Computed values

We ran DFT (PBE) on a sheet of SnSb2Te4 and found that its a-axis lattice constant is 4.359 Å, its mean NN distance is 3.078 Å, its out-of-plane distance between the outermost atoms is 11.13 Å, its d_min(Te–first shell) is 3.014 Å and its largest Te–ligand distance in the first coordination shell is 3.208 Å.
We ran r2SCAN meta-GGA on InGaAsSb (Pmm2, No. 25) ((010) biaxial strain, ε = +0.75%) and found that its a-axis lattice constant is 4.332 Å, its lattice parameter b is 4.320 Å, its c is 6.200 Å, its density is 5.455 g cm⁻³, its mean NN distance is 2.601 Å and its d_min(In–first shell) is 2.660 Å.
We ran PBE+U on Nb2VO6 (P42/mnm) and found that its a-axis lattice constant is 4.865 Å and its c is 9.227 Å.
When Sr3Eu2Ga9 (R-3m, No. 166) is calculated with PBE+U, the a-axis lattice constant is 5.777 Å and the c is 35.12 Å.
When KCdMn2F7 (Imma, No. 74) is calculated with PBE+U, the a-axis lattice constant is 7.551 Å, the lattice parameter b is 7.862 Å and the c is 11.15 Å.
Measurements on unstrained AgI (β) find a density of 5.67 g/cm³ (β form or βγ mixture at ordinary temperature). We ran PBE+D3(BJ) on tetragonal AgI (P4/nmm, No. 129) ((001) biaxial strain, ε = +3%) and found that its a-axis lattice constant is 4.523 Å, its c is 5.956 Å, its density is 6.399 g cm⁻³, its mean NN distance is 2.893 Å, its d_min(I–first shell) is 2.893 Å and its largest I–ligand distance in the first coordination shell is 2.893 Å.
We ran DFT (PBEsol) on Ti2NF2Cl (Pmmm, No. 47) and found that its a-axis lattice constant is 3.035 Å, its lattice parameter b is 3.897 Å, its c is 6.715 Å, its density is 3.831 g cm⁻³ and its mean NN distance is 2.068 Å.
We ran DFT (PBEsol) on MgLa2O4 (I4/mmm, No. 139) and found that its a-axis lattice constant is 3.873 Å, its c is 12.42 Å, its density is 6.528 g cm⁻³, its mean NN distance is 2.118 Å, its d_min(La–first shell) is 2.304 Å and its largest La–ligand distance in the first coordination shell is 2.785 Å.
We ran DFT (PBE) on CsCrP2Se7 (C2, No. 5) and found that its a-axis lattice constant is 9.229 Å, its lattice parameter b is 10.30 Å, its c is 7.441 Å, its density is 3.794 g cm⁻³, its mean NN distance is 2.396 Å and its ∠(a, c) of the conventional cell is 98.25 °.
When Ba2TiSnO6 (P4/mmm, No. 123) ((001) biaxial strain, ε = +1%) is calculated with r2SCAN meta-GGA, the a-axis lattice constant is 4.115 Å, the c is 8.062 Å, the density is 6.535 g cm⁻³, the mean NN distance is 2.180 Å, the d_min(Ti–first shell) is 1.944 Å and the largest Ti–ligand distance in the first coordination shell is 2.057 Å.
We ran DFT (PBE) on Mg2Cu3Zn (R-3m, No. 166) and found that its a-axis lattice constant is 5.042 Å, its c is 12.13 Å, its density is 5.683 g cm⁻³ and its mean NN distance is 2.636 Å.
When WMoGe2Si2 (Amm2, No. 38) ((001) biaxial strain, ε = -0.5%) is calculated with DFT (PBE), the a-axis lattice constant is 4.618 Å, the lattice parameter b is 4.623 Å, the c is 8.092 Å, the density is 9.249 g cm⁻³, the mean NN distance is 2.644 Å and the d_min(Mo–first shell) is 2.642 Å.
When Ta3V (P2/m, No. 10) ((001) biaxial strain, ε = +0.8%) is calculated with DFT (PBEsol), the a-axis lattice constant is 2.825 Å, the lattice parameter b is 4.556 Å, the c is 5.282 Å, the density is 14.74 g cm⁻³, the mean NN distance is 2.747 Å and the d_min(Ta–first shell) is 2.734 Å.
When Ge9Sn2Si (Cm, No. 8) is calculated with DFT-LDA, the a-axis lattice constant is 7.039 Å, the lattice parameter b is 12.20 Å, the c is 7.034 Å, the density is 5.361 g cm⁻³, the mean NN distance is 2.439 Å and the ∠(a, c) of the conventional cell is 109.5 °.
When ordered Ta0.5Nb0.5P (Pc, No. 7) ((001) biaxial strain, ε = +2%) is calculated with DFT (PBEsol), the a-axis lattice constant is 4.781 Å, the lattice parameter b is 4.782 Å, the c is 6.034 Å, the density is 8.804 g cm⁻³, the mean NN distance is 2.522 Å and the d_min(Ta–first shell) is 2.524 Å.
We ran DFT (PBEsol) on LaYTi2O6 (Fm-3m) and found that its a-axis lattice constant is 7.752 Å, its density is 5.981 g cm⁻³ and its mean NN distance is 2.099 Å.